Simulation summary

Within DFT-HSE06, Ba4As2HBr (space group R-3m) (-1.5% biaxial strain in the (0001) plane) (remark: without LO-TO splitting) is found to have a top zone-centre optical mode of 587 cm⁻¹.
trigonal CMo2 (space group P-3m1) (-1.5% equibiaxial strain in (10-10)) was studied in PET-OMAD-S (machine-learned potential), where its strain energy equals 8.437 meV/atom and its average in-plane stress (σxx + σyy)/2 (tensile > 0) equals -7.630 GPa.
tetragonal Rb2SeCl4IBr (space group I4mm) was studied in DFT-r2SCAN, where its volume equals 32 Å³ per atom.
YNiGe (space group P63/mmc) (on the lattice of YNiSi) was studied in DFT-r2SCAN, where its net spin moment equals 0.0 μB per atom.
tetragonal ZrNi2Si2 (space group I4/mmm) (-1.2% equibiaxial strain in (001)) was studied in TM, where its theoretical Eg equals 0.0 eV.
Mg2Zn2STe3 (space group Pmm2) was studied in DFT-PBEsol, where its E_f equals -0.7 eV atom⁻¹.
A15 W (-0.75% equibiaxial strain in (001)) was studied in DFT-r2SCAN, where its DOS near EF (about ±0.2 eV) equals 0.283 states/eV per atom, its strain energy equals 4.156 meV/atom and its average in-plane stress (σxx + σyy)/2 (tensile > 0) equals -5.590 GPa.
Within DFT-PBEsol, CsBiIn2Br6 (space group R3) is found to have a lowest optical-branch frequency at the BZ center (negative for an imaginary mode) of 24.42 cm⁻¹, an average high-frequency dielectric constant of 4.628 and a polarization-averaged long-wavelength refractive index of 2.151.
NiSbO2 (space group C2221) (+2% uniaxial strain along [100]) was studied in MACE-MPA-0 (machine-learned potential) (remark: doubtful: it relaxed to a cell whose proportions differ from the given one's by over 8%), where its lowest optical-branch frequency at the BZ center (negative for an imaginary mode) equals -120.7 cm⁻¹.
Within DFT-PBEsol, GdTeCl (space group P4/nmm) is found to have a ρ of 7.113 g/cm3, an average nearest-neighbour interatomic distance of 2.971 Å, an a-axis length of 4.328 Å, a c of 7.985 Å and a mean Gd-site bond distance (CN = 9) of 3.065 Å.
Within DFT-PBEsol, trigonal LaPtSb (space group P3m1) is found to have a c13 of 58.15 GPa, a c33 of 100.1 GPa, a c44 of 40.11 GPa, a Drude plasma energy ħω_p averaged over directions of 2.896 eV, an ab-plane unscreened plasma frequency of 2.935 eV and a c-axis Drude plasma frequency of 2.816 eV.
Na2Ga2OSe3 (space group C2) (-0.5% uniaxial strain along [010]) was studied in HISS+SOC, where its theoretical Eg equals 3.2 eV.